non-crystalline Ga-Zn oxide of metal composition Ga:Zn = 1:2, Zn atom (neighbours O at 1.99, 2.00 and 2.02 Å; H at 1.61 Å; nearest metal Zn at 2.70 Å; 1.61 Å from the defect) at interstitial H (charge -1; as H on metal; nearest metals Zn at 1.6 Å, Zn at 1.7 Å, Zn at 2.9 Å, Zn at 3.1 Å and Ga at 3.2 Å) by HSE06 on r²SCAN geometries (remark: such values missed their lab check; a learned potential made the glass; usually not the lowest form at this charge) => zinc-67 quadrupolar coupling C_Q 16.4 MHz, EFG asymmetry parameter η 0.76
non-crystalline Ga-Zn oxide of metal composition Ga:Zn = 1:5, Zn atom (bonded to 4 O at 2.00 to 2.18 Å), defect-free, melt-quenched sample 7 by r²SCAN (remark: such values missed their lab check; a learned potential made the glass) => zinc-67 quadrupolar coupling C_Q 27.1 MHz, EFG asymmetry parameter η 0.87